{"compound": "otherwise H-passivated Ge(001)-(2×1) surface with the first atom dimerized with a single B atom", "system": "reaction Cl* + H* → HCl(g) (recombinative desorption) at neighbouring atoms of two dimers in one row (Ge-Cl and Ge-H), no H bonded to B, surface unit cell of 2.56 nm²", "method": "HSE06-D3(BJ)//r2SCAN+rVV10 with a ωB97M-V cluster correction", "remark": "not checked against measurements", "reaction energy to the separated products [eV]": 2.44}
{"compound": "Sn on In's site with added H near the interface of amorphous HfO2 on amorphous In2O3", "system": "3.0 Å into the amorphous In2O3 from interface 1", "method": "HISS", "remark": "one site in one model; includes a wider rearrangement of the stack; not checked against measurements", "E_b(H) at constant q = +3 (vs. free H atom, E_b > 0 means bound) [eV]": 3.63, "E_b(H) at constant q = +2 (vs. free H atom, E_b > 0 means bound) [eV]": 5.61, "hydrogen binding energy (positive when bound, relative to the free atom) for E_F at the top of the valence band of amorphous In2O3 [eV]": 6.12, "energy gain on capture of a free H atom (positive if bound), Fermi level at the centre of the a-In2O3 gap [eV]": 4.64}
{"compound": "gas-phase dissociative electron attachment e⁻ + GaMe3(CO) → GaMe3⁻ + CO", "method": "ωB97M-V//ωB97X-D3(BJ)", "remark": "not checked against measurements", "thermochemical threshold at 0 K [eV]": 0.35}
{"compound": "MoP (molybdenum phosphide)", "space_group": "P-6m2, No. 187", "system": "freestanding 0.84 nm thick membrane with (10-10) surface orientation, made, 6-atomic-layer slab, asymmetrically terminated, topmost layer P", "method": "RPBE on rescaled r2SCAN geometries", "N(E_F) [states/(eV atom)]": 0.855}